bare Ir(111), surface Ir atom (bonded to 9 Ir, and to Mo of the adsorbate; 0.1 Å above the adsorbate-free surface's top heavy atom) beside reacted MoOCl4 (split into Cl3MoO (on Ir) and Cl (on Ir)), coverage 0.98 per nm² | RPBE ΔSCF on r2SCAN+rVV10 geometries (remark: its lab check passed, but had no case like this; other products may be lower) | core-level Ir 4f7/2 binding energy (from the Fermi level, calibrated to one measured line) 60.68 eV | core-level Ir 4f7/2 binding-energy shift (relative to the substrate's own line) -0.13 eV